Computed values

1. tetragonal Na2PdH4 (space group #139): r2SCAN ΔHf -0.32 eV atom⁻¹
2. orthorhombic LiMnVO4 (space group #63): r2SCAN+U ΔHf -2.38 eV atom⁻¹
3. hexagonal Na6ZnS4 (space group #186): r2SCAN ΔHf -1.25 eV atom⁻¹
4. triclinic Y2MoO3(SeO3)3 (space group #2): r2SCAN ΔHf -2.07 eV atom⁻¹
5. triclinic Er2(SeO3)3 (space group #2): r2SCAN ΔHf -2.06 eV atom⁻¹
6. Ag3ZrF7 (space group Cm): r2SCAN ΔHf -2.48 eV atom⁻¹
7. rhombohedral NdAlH6 (space group #166): r2SCAN ΔHf -0.38 eV atom⁻¹
8. orthorhombic Ca2VO4Cl (space group #57): r2SCAN ΔHf -3.08 eV atom⁻¹
9. Mn3Si2Te6 (space group P-31c): r2SCAN+rVV10 ΔHf -0.35 eV atom⁻¹
10. monoclinic SrBi4S7 (space group #8): r2SCAN+rVV10 ΔHf -0.77 eV atom⁻¹
11. tetragonal Ba3Ti2O7 (space group #139): r2SCAN ΔHf -3.33 eV atom⁻¹
12. Al2SeO6 (space group Pnnm): r2SCAN ΔHf -2.08 eV atom⁻¹
13. Ba2InSbSe5 (space group Cmc21): r2SCAN+rVV10 ΔHf -1.40 eV atom⁻¹
14. tetragonal NiFeN (space group #123): r2SCAN ΔHf -0.03 eV atom⁻¹
15. monoclinic Ba3Al2S6 (space group #15): r2SCAN+rVV10 ΔHf -2.02 eV atom⁻¹
16. TaO2 (space group I41/a): r2SCAN ΔHf -2.85 eV atom⁻¹